Calculated properties

Compound & System & Method & Remark & Result \\
\hline
α-cristobalite SiO2 (101) with silanol number αOH = 4.9 nm⁻² (single silanols) & Ta atom (bonded to 5 Cl, and to O of the surface) of intact adsorbed TaCl5, adsorbed at an areal density of 0.61/nm² & r2SCAN ΔSCF on r2SCAN+rVV10 geometries & not checked against measurements; less sure for a transition metal in a compound & Ta 4f7/2 binding energy shift relative to Ta bonded to 5 Cl in gas-phase TaCl5 -0.81 eV; initial-state component of the Ta 4f7/2 binding energy shift with respect to Ta coordinated by 5 Cl atoms in gaseous TaCl5 -0.08 eV; final-state component ΔE_final of the Ta 4f7/2 shift from Ta bonded to 5 Cl in TaCl5 gas -0.73 eV \\
uncovered, distorted (100) face of TaN in its cubic phase & surface Ta atom (bonded to 5 N, and to Cl of the adsorbate; 0.5 Å below the adsorbate-free surface's top heavy atom) beside reacted SiMe3Cl (split into C3H9Si (on Ta) and Cl (on Ta)), adsorbed at an areal density of 0.65/nm² & RPBE ΔSCF on r2SCAN+rVV10 geometries & its lab check passed, but had no case like this; the thin slab distorts; the surface is metastable, as it has a lower form; the slab is probably too thin, so it may be 0.4 eV off; other products may be lower & ΔBE(Ta 4f7/2) vs. the substrate peak -0.02 eV \\